Simulation summary

We ran r2SCAN on intermetallic VFe<sub>2</sub>Co (P4/mmm) and found that its interband ε2 (0.5 eV) is 34, its interband ε2 (0.75 eV) is 38, its interband ε2 (1 eV) is 32, its interband ε2 (1.25 eV) is 23, its interband ε2 (1.5 eV) is 20 and its interband ε2 (2 eV) is 24.
When Dy5Ge3C (P63/mcm) is calculated with r2SCAN, the interband ε2 (3 eV) is 11 and the interband ε2 (5 eV) is 10.
We ran r2SCAN on intermetallic Y<sub>3</sub>MgAu<sub>2</sub> (P4/mmm) and found that its interband ε2 (0.5 eV) is 62, its interband ε2 (0.75 eV) is 43, its interband ε2 (1 eV) is 25, its interband ε2 (1.25 eV) is 18, its interband ε2 (1.5 eV) is 17 and its interband ε2 (2 eV) is 10.
We ran r2SCAN on the hafnium platinum antimonide Hf<sub>6</sub>PtSb<sub>2</sub> (P-62m) and found that its interband ε2 (0.5 eV) is 32, its interband ε2 (0.75 eV) is 35, its interband ε2 (1 eV) is 26, its interband ε2 (1.25 eV) is 28, its interband ε2 (1.5 eV) is 29 and its interband ε2 (2 eV) is 22.
When Ti<sub>5</sub>C<sub>4</sub>N (R-3m) is calculated with r2SCAN, the interband ε2 (3 eV) is 15 and the interband ε2 (5 eV) is 11.
We ran r2SCAN+rVV10 on La<sub>6</sub>Te<sub>3</sub>SeS<sub>2</sub> (C2/m) and found that its interband ε2 (0.5 eV) is 79, its interband ε2 (0.75 eV) is 36, its interband ε2 (1 eV) is 31, its interband ε2 (1.25 eV) is 13, its interband ε2 (1.5 eV) is 6.3 and its interband ε2 (2 eV) is 2.7.
When the scandium niobium carbide Sc<sub>12</sub>NbC<sub>7</sub> (R-3) is calculated with r2SCAN, the interband ε2 (0.5 eV) is 39, the interband ε2 (0.75 eV) is 22, the interband ε2 (1 eV) is 17, the interband ε2 (1.25 eV) is 14, the interband ε2 (1.5 eV) is 18 and the interband ε2 (2 eV) is 12.
When Zr<sub>3</sub>Ir<sub>2</sub>PdIn<sub>2</sub>Al (Amm2) is calculated with r2SCAN, the interband ε2 (0.5 eV) is 33, the interband ε2 (0.75 eV) is 24, the interband ε2 (1 eV) is 20, the interband ε2 (1.25 eV) is 31, the interband ε2 (1.5 eV) is 27 and the interband ε2 (2 eV) is 25.
We ran r2SCAN on intermetallic Y<sub>3</sub>MgCo<sub>2</sub> (P4/mmm) and found that its interband ε2 (3 eV) is 11 and its interband ε2 (5 eV) is 7.4.
We ran r2SCAN on intermetallic FeNiRhZn (F-43m) and found that its interband ε2 (3 eV) is 14 and its interband ε2 (5 eV) is 6.4.
When the titanium vanadium telluride Ti<sub>6</sub>VTe<sub>2</sub> (P-62m) is calculated with r2SCAN, the interband ε2 (3 eV) is 18 and the interband ε2 (5 eV) is 8.0.
We ran r2SCAN on intermetallic YAu<sub>3</sub>Al<sub>2</sub> (Cmmm) and found that its interband ε2 (3 eV) is 14 and its interband ε2 (5 eV) is 6.9.
When La2Pt4ZnSb3 (P-4m2) is calculated with r2SCAN, the interband ε2 (0.5 eV) is 75, the interband ε2 (0.75 eV) is 31, the interband ε2 (1 eV) is 18, the interband ε2 (1.25 eV) is 16, the interband ε2 (1.5 eV) is 13 and the interband ε2 (2 eV) is 15.
When the copper cobalt chromium sulfide CuCoCr<sub>4</sub>S<sub>8</sub> (F-43m) is calculated with r2SCAN, the interband ε2 (0.5 eV) is 23, the interband ε2 (0.75 eV) is 3.3, the interband ε2 (1 eV) is 7.8, the interband ε2 (1.25 eV) is 7.5, the interband ε2 (1.5 eV) is 5.6 and the interband ε2 (2 eV) is 3.2.
When Ca2Pt3Ge (R-3m) is calculated with r2SCAN, the interband ε2 (0.5 eV) is 72, the interband ε2 (0.75 eV) is 54, the interband ε2 (1 eV) is 35, the interband ε2 (1.25 eV) is 22, the interband ε2 (1.5 eV) is 19 and the interband ε2 (2 eV) is 16.
When La6GaSn (P4/mmm) is calculated with r2SCAN, the interband ε2 (0.5 eV) is 46, the interband ε2 (0.75 eV) is 48, the interband ε2 (1 eV) is 46, the interband ε2 (1.25 eV) is 43, the interband ε2 (1.5 eV) is 37 and the interband ε2 (2 eV) is 23.
When intermetallic Sc<sub>3</sub>Cu<sub>2</sub>Al<sub>4</sub> (C2/m) is calculated with r2SCAN, the interband ε2 (0.5 eV) is 76, the interband ε2 (0.75 eV) is 38, the interband ε2 (1 eV) is 29, the interband ε2 (1.25 eV) is 27, the interband ε2 (1.5 eV) is 19 and the interband ε2 (2 eV) is 12.
When Y2B3C2 (Cmmm) is calculated with r2SCAN, the interband ε2 (3 eV) is 7.1 and the interband ε2 (5 eV) is 5.8.
When the palladium copper antimonide Pd<sub>6</sub>Cu<sub>5</sub>Sb (Cmmm) is calculated with r2SCAN, the interband ε2 (0.5 eV) is 70, the interband ε2 (0.75 eV) is 44, the interband ε2 (1 eV) is 30, the interband ε2 (1.25 eV) is 28, the interband ε2 (1.5 eV) is 23 and the interband ε2 (2 eV) is 18.
When the strontium calcium indium nitride Sr<sub>2</sub>CaInN (P4/mmm) is calculated with r2SCAN+rVV10, the interband ε2 (0.5 eV) is 20, the interband ε2 (0.75 eV) is 11, the interband ε2 (1 eV) is 9.8, the interband ε2 (1.25 eV) is 13, the interband ε2 (1.5 eV) is 8.7 and the interband ε2 (2 eV) is 5.6.
We ran r2SCAN on NaHoPd6O8 (Pm-3) and found that its interband ε2 (3 eV) is 9.7 and its interband ε2 (5 eV) is 3.2.
We ran r2SCAN on intermetallic BaSrIr<sub>2</sub> (Amm2) and found that its interband ε2 (3 eV) is 11 and its interband ε2 (5 eV) is 7.2.
When the zinc indium antimonide Zn<sub>3</sub>InSb<sub>3</sub> (R-3) is calculated with r2SCAN+rVV10, the interband ε2 (0.5 eV) is 53, the interband ε2 (0.75 eV) is 32, the interband ε2 (1 eV) is 27, the interband ε2 (1.25 eV) is 18, the interband ε2 (1.5 eV) is 17 and the interband ε2 (2 eV) is 17.
We ran r2SCAN on the lanthanum molybdenum carbide La<sub>3</sub>MoC<sub>3</sub> (Cmcm) and found that its interband ε2 (3 eV) is 11 and its interband ε2 (5 eV) is 6.8.
When intermetallic La<sub>6</sub>Ag<sub>5</sub>Au (Cmmm) is calculated with r2SCAN, the interband ε2 (0.5 eV) is 36, the interband ε2 (0.75 eV) is 28, the interband ε2 (1 eV) is 22, the interband ε2 (1.25 eV) is 18, the interband ε2 (1.5 eV) is 15 and the interband ε2 (2 eV) is 13.
We ran r2SCAN on intermetallic Mg<sub>5</sub>Pt<sub>4</sub>Au (P4/mmm) and found that its interband ε2 (0.5 eV) is 66, its interband ε2 (0.75 eV) is 49, its interband ε2 (1 eV) is 27, its interband ε2 (1.25 eV) is 22, its interband ε2 (1.5 eV) is 17 and its interband ε2 (2 eV) is 16.
We ran r2SCAN on LaY2Ni2B2N3 (I4/mmm) and found that its interband ε2 (3 eV) is 8.3 and its interband ε2 (5 eV) is 5.2.
When intermetallic Zr<sub>6</sub>Ir<sub>5</sub>Cu (Immm) is calculated with r2SCAN, the interband ε2 (0.5 eV) is 58, the interband ε2 (0.75 eV) is 39, the interband ε2 (1 eV) is 36, the interband ε2 (1.25 eV) is 36, the interband ε2 (1.5 eV) is 23 and the interband ε2 (2 eV) is 14.
We ran r2SCAN on intermetallic NbRh<sub>3</sub>Al<sub>2</sub> (P4/mmm) and found that its interband ε2 (0.5 eV) is 22, its interband ε2 (0.75 eV) is 21, its interband ε2 (1 eV) is 22, its interband ε2 (1.25 eV) is 25, its interband ε2 (1.5 eV) is 25 and its interband ε2 (2 eV) is 22.
We ran r2SCAN+U on the barium tantalum vanadium oxide Ba<sub>4</sub>Ta<sub>3</sub>VO<sub>12</sub> (Im-3m) and found that its interband ε2 (0.5 eV) is 0.56, its interband ε2 (0.75 eV) is 0.02, its interband ε2 (1 eV) is 0.01, its interband ε2 (1.25 eV) is 0.23, its interband ε2 (1.5 eV) is 3.9 and its interband ε2 (2 eV) is 0.96.
When intermetallic AgAu<sub>4</sub>In (Cmmm) is calculated with r2SCAN, the interband ε2 (3 eV) is 5.6 and the interband ε2 (5 eV) is 4.7.
We ran r2SCAN on the tantalum nickel silicide Ta<sub>2</sub>Ni<sub>3</sub>Si (R-3m) and found that its interband ε2 (0.5 eV) is 62, its interband ε2 (0.75 eV) is 49, its interband ε2 (1 eV) is 45, its interband ε2 (1.25 eV) is 37, its interband ε2 (1.5 eV) is 30 and its interband ε2 (2 eV) is 20.